DFT results

Q: What does r²SCAN+rVV10 give for the (111) surface of L12 Pt3Pb (space group Pm-3m)?
A: The surface energy per unit area is 1.4 J m-2.

Task: estimate the DFT-r2SCAN result for the (111) surface of Pt5InP (space group P4/mmm).
Answer: surface energy per unit area 1.5 J m-2

Task: estimate the DFT-r2SCAN result for a (100) slab of ThAcB2C2 (space group C2/m).
Answer: surface energy per unit area 1.4 J m-2

Task: estimate the DFT-r2SCAN result for the (10-17) surface of BaAcTe2 (space group R-3m).
Answer: surface energy per unit area 0.5 J m-2